Computed values

compound, symmetry, system, theory, strain energy per atom [meV atom⁻¹], average in-plane stress (tensile positive) [GPa]
violarite (FeNi2S4), Fd-3m, -1.5% biaxial strain in the (110) plane, PET-MAD-S 1.6 (machine-learned potential), 4.727, -3.551